According to r²SCAN+D3(BJ)-ATM+SOC, AlB$_{3}$P$_{2}$As$_{2}$ in P3m1 has an average volume per atom of 14 Å³/atom.
At the r²SCAN+D3(BJ) level, Au$_{2}$N$_{2}$C$_{2}$SO in Pm (remark: without LO-TO splitting) shows an ω$_{max}$(Γ) of 2265 cm^-1.
According to HSE, Sr$_{4}$AsI$_{5}$ in C2/m (remark: without LO-TO splitting) has an ω$_{max}$(Γ) of 157 cm^-1.
At the GGA-PBEsol level, MgTiCu2 in Fm-3m shows a DOS within ~0.2 eV of E$_{F}$ of 0.573 states/eV per atom, a ⟨v$_{F}$⟩ of 3.845 10⁵ m/s, a Voigt–Reuss–Hill shear modulus of 57.57 GPa, a Hill-averaged Young's modulus of 147.7 GPa, an elastic constant C$_{11}$ of 155.4 GPa and an elastic constant C$_{12}$ of 92.44 GPa.
At the r²SCAN level, Ag3Pd in Pm-3m (on the lattice of Ag3Cu) shows an average distance from each atom to its closest neighbor of 2.821 angstrom and an average nearest-neighbor distance at the 12-coordinate Pd site of 2.821 angstrom.
At the GGA-PBEsol level, Mg$_{2}$LaAs$_{2}$ in P$\bar{3}$m1 shows a bulk elastic modulus of 66 GPa.
According to HISS, NaLi$_{3}$Be$_{2}$Te$_{3}$S in Cm has a harmonic average of the effective mass of holes over crystal directions of 0.538 m₀ and a highest Γ-point phonon frequency of the simulation cell of 567.1 cm^-1.
At the GGA-PBEsol level, TlMgAlCl$_{6}$ in P312 shows a bulk elastic modulus of 23 GPa.